Computed values

[DFT-PBEsol] NiAgAsCl (No. 160), -1.5% biaxial strain in the (0001) plane: density of states within about 0.2 eV of the Fermi level = 0.629 states/eV per atom, mean Fermi velocity = 2.949 10⁵ m/s, energy relative to the unstrained cell = 2.442 meV/atom, mean in-plane stress, positive in tension = -1.456 GPa
[PBE+D3] ordered KCl₀.₅Br₀.₅ (No. 123): hole mass (harmonic mean over directions) = 1.545 m_e